Calculated properties

Within HSE06 hybrid DFT, Ge₂As₂Se₅ (P-3m1, no. 164) is found to have a theoretical layer band gap of 0.80 eV.

Within HSE06 hybrid DFT, an Ac interstitial in AcCl₃ (P6₃/m, no. 176) (remark: further charges may be stable) is found to have a transition level above valence band (+3/+1) of 5.16 eV, a transition level below conduction band (+3/+1) of 1.21 eV, a transition level above valence band (+1/0) of 5.93 eV, a transition level below conduction band (+1/0) of 0.44 eV, a transition level above valence band (0/-1) of 6.27 eV and a transition level below conduction band (0/-1) of 0.10 eV.